First-principles data

When FeZn7 in Fm-3m is calculated with r2SCAN+DMFT at 600 K with a fixed double counting, paramagnetic, with an assumed rate for phonons (remark: with mostly assumed scattering), the DMFT resistivity at 600 K is 62 μΩ·cm. When Fe3Ni13 in P-6m2 is calculated with r2SCAN+DMFT at 600 K with a fixed double counting, paramagnetic, with an assumed rate for phonons, the DMFT resistivity at 600 K is 75 μΩ·cm. We ran r2SCAN+DMFT at 600 K with a fixed double counting, paramagnetic, with an assumed rate for phonons on FeCo5Ga2 in I4/mmm and found that its DMFT resistivity at 600 K is 146 μΩ·cm and its S (DMFT, 600 K) is -1.6 μV K⁻¹. When Sr3MnN3 in P63/m is calculated with r2SCAN+DMFT at 600 K, paramagnetic, with an assumed rate for phonons, the DMFT resistivity at 600 K is 500 μΩ·cm. When FeAl5 in I4/mcm is calculated with r2SCAN+DMFT at 600 K with a fixed double counting, paramagnetic, with an assumed rate for phonons (remark: with mostly assumed scattering), the DMFT resistivity at 600 K is 83 μΩ·cm and the S (DMFT, 600 K) is -21.7 μV K⁻¹. When HoMn2Al2C in P4/mmm is calculated with r2SCAN+DMFT at 600 K with a fixed double counting, paramagnetic, with an assumed rate for phonons, the DMFT resistivity at 600 K is 139 μΩ·cm. When Fe5Ir4 in I4/mmm is calculated with r2SCAN+DMFT at 600 K with a fixed double counting, paramagnetic, with an assumed rate for phonons, the DMFT resistivity at 600 K is 34 μΩ·cm. When Lu3Fe7Co2 in R-3m is calculated with r2SCAN+DMFT at 600 K with a fixed double counting, paramagnetic, with an assumed rate for phonons, the DMFT resistivity at 600 K is 100 μΩ·cm. When TbFe4Al8 in I4/mmm is calculated with r2SCAN+DMFT at 600 K with a fixed double counting, paramagnetic, with an assumed rate for phonons, the DMFT resistivity at 600 K is 110 μΩ·cm. We ran r2SCAN+DMFT at 600 K with a fixed double counting, paramagnetic, with an assumed rate for phonons on Mn3Pd in P-4m2 and found that its DMFT resistivity at 600 K is 138 μΩ·cm and its Seebeck coefficient S of the paramagnetic phase at T = 600 K from DMFT is -1 μV K⁻¹. We ran r2SCAN+DMFT at 600 K with a fixed double counting, paramagnetic, with an assumed rate for phonons on Fe8In2Sn in C2/m and found that its DMFT resistivity at 600 K is 162 μΩ·cm and its Seebeck coefficient S of the paramagnetic phase at T = 600 K from DMFT is -2 μV K⁻¹. When Ni6GaSi in Fm-3m (double counting: fixed, bands: r2scan, kelvin: 600) is calculated with r2SCAN+DMFT at 600 K with a fixed double counting, paramagnetic, with an assumed rate for phonons (remark: with mostly assumed scattering), the DMFT resistivity at 600 K is 59 μΩ·cm. We ran r2SCAN+DMFT at 600 K with a fixed double counting, paramagnetic, with an assumed rate for phonons on Pr5Co19B6 in P6/mmm and found that its DMFT resistivity at 600 K is 104 μΩ·cm. When Ba2YReO6 in Fm-3m is calculated with r2SCAN+DMFT at 600 K, paramagnetic, with an assumed rate for phonons, the DMFT resistivity at 600 K is 2014 μΩ·cm and the S (DMFT, 600 K) is 22.2 μV K⁻¹. We ran r2SCAN+DMFT at 600 K with a fixed double counting, paramagnetic, with an assumed rate for phonons on NbMn2Ni9 in P4/mmm and found that its DMFT resistivity at 600 K is 128 μΩ·cm and its S (DMFT, 600 K) is 18.9 μV K⁻¹. We ran r2SCAN+DMFT at 600 K with a fixed double counting, paramagnetic, with an assumed rate for phonons on Fe5CoGe6 in P2/m and found that its DMFT resistivity at 600 K is 97 μΩ·cm. We ran r2SCAN+DMFT at 600 K with a fixed double counting, paramagnetic, with an assumed rate for phonons on TaFe2 in P63/mmc (remark: with mostly assumed scattering) and found that its DMFT resistivity at 600 K is 83 μΩ·cm. When VFe3Si2 in P-3m1 is calculated with r2SCAN+DMFT at 600 K with a fixed double counting, paramagnetic, with an assumed rate for phonons (remark: with mostly assumed scattering), the DMFT resistivity at 600 K is 197 μΩ·cm. When D019 Fe3Ge in P63/mmc is calculated with r2SCAN+DMFT at 600 K with a fixed double counting, paramagnetic, with an assumed rate for phonons, the DMFT resistivity at 600 K is 107 μΩ·cm and the S (DMFT, 600 K) is 0.1 μV K⁻¹. We ran r2SCAN+DMFT at 600 K with a fixed double counting, paramagnetic, with an assumed rate for phonons on Fe5Ga2Si in C2/m (double counting: fixed, bands: r2scan, kelvin: 600) and found that its DMFT resistivity at 600 K is 118 μΩ·cm and its Seebeck coefficient S of the paramagnetic phase at T = 600 K from DMFT is 4 μV K⁻¹. When Er2Fe3Al in R-3m is calculated with r2SCAN+DMFT at 600 K with a fixed double counting, paramagnetic, with an assumed rate for phonons, the DMFT resistivity at 600 K is 112 μΩ·cm. We ran r2SCAN+DMFT at 600 K with a fixed double counting, paramagnetic, with an assumed rate for phonons on YFe5B2 in Immm and found that its DMFT resistivity at 600 K is 89 μΩ·cm and its Seebeck coefficient S of the paramagnetic phase at T = 600 K from DMFT is 0.0 μV K⁻¹. When HfCoGe in P-62m is calculated with r2SCAN+DMFT at 600 K with a fixed double counting, paramagnetic, with an assumed rate for phonons (remark: with mostly assumed scattering), the DMFT resistivity at 600 K is 116 μΩ·cm. When Fe2B7 in Pbam is calculated with r2SCAN+DMFT at 600 K with a fixed double counting, paramagnetic, with an assumed rate for phonons (remark: with mostly assumed scattering), the DMFT resistivity at 600 K is 188 μΩ·cm and the Seebeck coefficient S of the paramagnetic phase at T = 600 K from DMFT is 1 μV K⁻¹. We ran r2SCAN+DMFT at 600 K with a fixed double counting, paramagnetic, with an assumed rate for phonons on TbHoFe4 in F-43m and found that its DMFT resistivity at 600 K is 112 μΩ·cm. We ran r2SCAN+DMFT at 600 K with a fixed double counting, paramagnetic, with an assumed rate for phonons on DyV2Fe10 in Immm and found that its DMFT resistivity at 600 K is 92 μΩ·cm. We ran r2SCAN+DMFT at 600 K with a fixed double counting, paramagnetic, with an assumed rate for phonons on Fe5GaAl2 in I4/mmm and found that its DMFT resistivity at 600 K is 121 μΩ·cm and its S (DMFT, 600 K) is 21 μV K⁻¹. We ran r2SCAN+DMFT at 600 K with a fixed double counting, paramagnetic, with an assumed rate for phonons on Mn3FeSi4 in R3 and found that its DMFT resistivity at 600 K is 186 μΩ·cm. When hexagonal dicobalt germanide (double counting: fixed, bands: r2scan, kelvin: 600) is calculated with r2SCAN+DMFT at 600 K with a fixed double counting, paramagnetic, with an assumed rate for phonons (remark: with mostly assumed scattering), the DMFT resistivity at 600 K is 66 μΩ·cm. When TbFeSi in P4/nmm is calculated with r2SCAN+DMFT at 600 K with a fixed double counting, paramagnetic, with an assumed rate for phonons (remark: with mostly assumed scattering), the DMFT resistivity at 600 K is 91 μΩ·cm and the Seebeck coefficient S of the paramagnetic phase at T = 600 K from DMFT is -27 μV K⁻¹. When Co5Ir in P-62m is calculated with r2SCAN+DMFT at 600 K with a fixed double counting, paramagnetic, with an assumed rate for phonons, the DMFT resistivity at 600 K is 42 μΩ·cm. When L12 FeNi3 in Pm-3m (double counting: fixed, bands: r2scan, kelvin: 600) is calculated with r2SCAN+DMFT at 600 K with a fixed double counting, paramagnetic, with an assumed rate for phonons, the DMFT resistivity at 600 K is 95 μΩ·cm.